DFT results

compound  system  method  remark  log10 of the site-normalized net reaction rate in s⁻¹ at 150 °C, with competing channels neglected  log10 of the site-normalized net reaction rate in s⁻¹ at 250 °C, with competing channels neglected  log10 of the site-normalized net reaction rate in s⁻¹ at 350 °C, with competing channels neglected
a-Si3N4 with an areal density of 4.3 per nm² for NH2 and 4.3 per nm² for NH  reaction [C5H7O2]* + HfCp2Me2 → Me* + [C5H7O2]Hf(C5H5)2Me (HfCp2Me2 = bis(cyclopentadienyl)dimethylhafnium) at a full inhibitor layer of acetylacetone (enol) (bound by Hacac + NH2* → C5H7O2* + NH3; 3.4 per nm²), 1.16 nm² cell, gas at 10 Pa  transition-state theory on rev-vdW-DF2//r²SCAN+rVV10  not checked against measurements; from a constrained structure, not a true saddle; its edge-sharing tetrahedra may be unusually reactive; one patch of a glass that a learned potential made; the final products' energy is unknown; the slab has a lower form; with estimated vibrations  -57.6  -47.2  -40.1